Calculated properties

| Crystal | Symmetry | System | Method | Remark | Result |
|---|---|---|---|---|---|
| cubic Co2 Mn1 Ta1 | Fm3̄m, no. 225 | neutral manganese monovacancy, 32-atom supercell | r2SCAN | - | density of states within about 0.4 eV of the Fermi energy 0.447 states/eV per atom; spin polarization near the Fermi level 66.89 %; net spin magnetization integrated over the cell 41.47 μ_B; maximum spin magnetic moment on a single atom 3.629 μ_B |
| La2Co3NiSi4 | P-4m2 | neutral Co vacancy (site 1 of 3), 30-atom cell | PBEsol | - | density of states within about 0.4 eV of the Fermi energy 0.786 states/eV per atom; spin polarization near the Fermi level 0.25 %; net spin magnetization integrated over the cell 2.399 μ_B; maximum spin magnetic moment on a single atom 0.546 μ_B |
| trigonal Ca2 Cu2 Mg1 | P3̄m1, no. 164 | lead atom occupying a magnesium lattice site, 1/6 substitution | LDA | doubtful: it includes the strain energy of another functional's geometry | ΔE_sub -0.3 eV |
| Ta5Au | Cmmm | - | PBEsol | - | density of states within about 0.2 eV of the Fermi energy 0.904 states/eV per atom; G_H 65.72 GPa; polycrystalline Young's modulus (Hill) 178.9 GPa; Poisson's ratio (Voigt–Reuss–Hill average) 0.361; longitudinal wave velocity of the polycrystalline aggregate 4.156 km/s; speed of sound (shear waves, polycrystal) 1.939 km/s |